Simulation summary

HSE run on titanium orthosilicate [#88] finished: calculated bandgap = 4.16 eV
r²SCAN run on dilithium metasilicate [#12] finished: calculated bandgap = 7.86 eV